Relaxed structures from a DFT study of the reaction Al(CH3)2Cl* → Al(CH3)2* + Cl* on Al-terminated θ-CuAl2(001) precovered with 2.2 dmap per nm²

They can include metastable forms and reference structures, such as a clean host or a free molecule. Learned potentials proposed many of the starting structures, and made any amorphous part.

A slab (Al80C20Cu30H48N4O4), relaxed in rev-vdW-DF2 with the first 60 atoms held:
186
Lattice="13.5152 0 0 0 13.5152 0 0 0 27.5" pbc="T T F"
Al 2.275 0.068 6
Al 5.474 0.428 6
Al 13.447 2.275 6
Al 3.131 2.635 6
Al 7.681 2.771 6
Al 10.88 3.131 6
Al 5.338 4.978 6
Al 8.537 5.338 6
Al 13.087 5.474 6
Al 2.771 5.834 6
Al 10.744 7.681 6
Al 0.428 8.041 6
Al 4.978 8.177 6
Al 8.177 8.537 6
Al 2.635 10.384 6
Al 5.834 10.744 6
Al 10.384 10.88 6
Al 0.068 11.24 6
Al 8.041 13.087 6
Al 11.24 13.447 6
Cu 0 0 7.218
Cu 9.461 1.352 7.218
Cu 5.406 2.703 7.218
Cu 1.352 4.055 7.218
Cu 10.812 5.406 7.218
Cu 6.758 6.758 7.218
Cu 2.703 8.109 7.218
Cu 12.164 9.461 7.218
Cu 8.109 10.812 7.218
Cu 4.055 12.164 7.218
Al 3.987 0.924 8.435
Al 7.186 1.284 8.435
Al 11.736 1.419 8.435
Al 1.419 1.779 8.435
Al 9.393 3.627 8.435
Al 12.591 3.987 8.435
Al 3.627 4.122 8.435
Al 6.826 4.482 8.435
Al 1.284 6.33 8.435
Al 4.482 6.69 8.435
Al 9.033 6.826 8.435
Al 12.232 7.186 8.435
Al 6.69 9.033 8.435
Al 9.889 9.393 8.435
Al 0.924 9.529 8.435
Al 4.122 9.889 8.435
Al 12.096 11.736 8.435
Al 1.779 12.096 8.435
Al 6.33 12.232 8.435
Al 9.529 12.591 8.435
Cu 0 0 9.653
Cu 9.461 1.352 9.653
Cu 5.406 2.703 9.653
Cu 1.352 4.055 9.653
Cu 10.812 5.406 9.653
Cu 6.758 6.758 9.653
Cu 2.703 8.109 9.653
Cu 12.164 9.461 9.653
Cu 8.109 10.812 9.653
Cu 4.055 12.164 9.653
Al 13.107 5.514 10.705
Al 2.843 5.819 10.736
Al 7.959 13.127 10.72
Al 2.288 0.085 10.794
Al 5.41 0.472 10.835
Al 13.38 2.306 10.777
Al 3.157 2.615 10.793
Al 7.669 2.809 10.751
Al 8.503 5.331 10.757
Al 10.712 7.674 10.794
Al 0.419 8.007 10.777
Al 4.983 8.137 10.837
Al 8.172 8.509 10.801
Al 2.582 10.411 10.754
Al 5.824 10.689 10.766
Al 10.413 10.879 10.823
Al 0.011 11.263 10.833
Al 11.246 13.403 10.778
Al 10.865 3.155 10.857
Al 5.392 4.965 10.858
Cu 1.376 4.015 12.094
Cu 10.776 5.395 12.103
Cu 2.747 8.077 12.12
Cu 8.172 10.797 12.095
Cu 9.523 1.389 12.154
Cu 5.397 2.719 12.201
Cu 6.694 6.738 12.167
Cu 12.148 9.455 12.158
Cu 4.075 12.22 12.15
Cu 13.483 13.483 12.229
Al 1.592 1.719 12.85
Al 9.037 3.746 12.943
Al 3.67 4.389 12.923
Al 9.641 12.582 12.885
Al 7.246 1.265 13.004
Al 11.808 1.569 12.994
Al 1.306 6.305 13.047
Al 12.299 7.132 13.024
Al 9.829 9.173 13.002
Al 0.977 9.505 12.953
Al 4.207 9.893 12.958
Al 1.806 11.972 13.018
Al 6.448 12.264 12.952
Al 12.695 4.255 13.057
Al 8.955 6.719 13.123
Al 6.691 9.069 13.067
Al 4.497 6.849 13.403
Al 4.492 0.733 13.514
Al 6.575 4.603 13.524
Al 12.51 11.498 13.51
O 2.815 1.39 14.227
O 12.193 2.956 14.326
O 10.808 12.085 14.277
H 10.317 3.438 15.099
O 6.156 4.632 15.261
H 3.648 2.891 15.39
H 1.202 3.3 15.362
C 2.946 2.037 15.508
C 11.353 3.28 15.471
H 11.713 5.423 15.504
H 6.554 7.457 15.525
H 8.79 10.576 15.467
H 8.381 12.308 15.541
H 3.027 8.565 15.564
H 13.279 9.02 15.628
H 6.86 0.99 15.723
N 4.497 7.047 15.66
H 4.709 9.153 15.703
H 1.179 10.109 15.738
N 12.828 11.089 15.707
C 10.505 11.904 15.675
H 6.016 12.271 15.711
N 4.818 0.494 15.768
H 11.187 1.167 15.785
H 11.143 9.854 15.8
H 4.262 11.968 15.767
H 5.787 2.392 15.942
H 3.886 5.042 15.924
H 8.467 5.964 15.944
H 2.56 6.236 15.855
C 9.056 11.535 15.941
H 0.924 12.41 15.94
C 1.62 2.537 16.034
C 4 8.387 16.047
H 12.851 13.2 15.954
H 0.9 1.707 16.105
C 0.153 9.939 16.093
C 5.944 1.339 16.22
H 8.794 2.417 16.208
C 11.825 4.547 16.16
C 3.575 6.045 16.237
C 5.883 6.894 16.2
C 11.453 10.839 16.191
C 5.069 12.607 16.157
H 10.716 12.861 16.186
C 13.403 12.316 16.295
H 2.858 0.126 16.444
C 3.563 0.972 16.391
C 11.38 2.074 16.405
C 6.392 5.453 16.369
H 12.883 4.461 16.457
H 12.397 1.983 16.818
C 7.873 5.518 16.76
H 8.952 0.78 16.908
H 1.751 2.983 17.034
H 8.258 4.508 16.95
H 8.891 11.46 17.028
C 9.079 1.867 17.117
H 11.216 4.705 17.063
H 3.889 8.448 17.147
H 5.843 5.008 17.23
H 5.924 7.377 17.197
H 0.153 9.823 17.194
H 6.062 1.25 17.318
H 3.569 6.121 17.342
H 11.432 10.805 17.299
H 5.13 12.515 17.259
H 3.752 1.339 17.417
H 13.386 12.268 17.402
N 10.441 2.193 17.512
H 8.021 6.125 17.669
H 8.382 2.143 17.922
H 10.852 0.321 18.488
C 10.845 1.421 18.674
H 11.853 1.722 18.994
H 10.148 1.613 19.504
